Calculated properties

gadolinium nickel carbide (GdNiC2) [Amm2] | DFT (r2SCAN) | elastic stiffness C11: 214 GPa | elastic stiffness C12: 72.8 GPa | elastic stiffness C13: 82.6 GPa | elastic stiffness C22: 378 GPa | elastic stiffness C23: 149 GPa | elastic stiffness C33: 320 GPa